LAK on r²SCAN geometries predicts that a Zn atom (bonded to 5 O; to 4 O without the defect; 2.65 Å from the defect) at interstitial H (charge -1; as a hydroxyl; nearest metals Zn at 2.7 Å, In at 2.7 Å, Ga at 3.0 Å, Ga at 3.1 Å and In at 3.2 Å) in amorphous InGaZnO4 of low density (5.24 g/cm³) (remark: such values missed their lab check; a learned potential made the glass; metals trap two of the electrons, and in HSE06 such forms are almost never as stable as charge +1; includes a lasting rearrangement of the glass) has a nuclear quadrupole coupling constant C_Q of ⁶⁷Zn of 27.1 MHz.